Simulation summary

| Formula | System | Method | Remark | Transition level above valence band of Ge (0/-1) [eV] |
|---|---|---|---|---|
| H interstitial near the Ge(110) interface with GeO₂ | on the a-GeO₂ side, 1.3 Å from interface 2, bonds to O: 1 at charge +1, 1 at charge -1 | r²SCAN | one site in one model; one charge is only metastable; its rebonding leaves an atom further out short of a bond; the H stays a proton, with its electrons on the stack's own atoms; its depth differs with its charge; the same calculation in HSE06 missed its lab check | 0.30 |